When a single carbon atom on a pristine suspended single-layer 1H-WSe₂ membrane (at a site where it displaces an atom of the sheet) is calculated with r²SCAN+rVV10 (remark: bonds of the sheet break open), the d_⊥ from the sheet midplane is 1.10 angstrom, the off-center distance from the middle of the defect, parallel to the surface is 1.91 angstrom, the d_min(guest C–sheet Se) is 1.82 angstrom and the d_min(guest C–sheet W) is 2.16 angstrom. When single Nb atom on freestanding 1T-TiS₂ monolayer with two S vacancies at nearest sites on opposite faces (TS for passing through the sheet) is calculated with r²SCAN+rVV10, the normal distance to the central plane of the 2D layer is 1.26 angstrom, the net Bader charge of Nb is 1.23 e, the Hirshfeld spin moment of Nb is 0.77 μB, the net spin magnetization is 3 μB, the minimum Nb–S distance is 2.37 angstrom and the minimum Nb–Ti distance is 2.62 angstrom. We ran r²SCAN+rVV10 on one Ti atom on free-standing monolayer 1H-MoSe2 with a vacancy of one Mo and all its six Se neighbours (at its deepest site) and found that its normal distance to the central plane of the 2D layer is 0.08 angstrom and its Hirshfeld spin moment of Ti is 0.00 μB.